DFT results

harmonic transition-state theory on rev-vdW-DF2 gives the reaction Al(hfac)I* → AlI* + hfac* on Al-terminated θ-CuAl2(001) (hfac: hexafluoroacetylacetonate) (remark: this method missed its lab check on barriers; the surface itself rearranges; the saddle has no imaginary mode on a rigid slab) a base-10 logarithm of the per-site reverse rate constant in s⁻¹ at 300 °C and unit coverages of 8.2.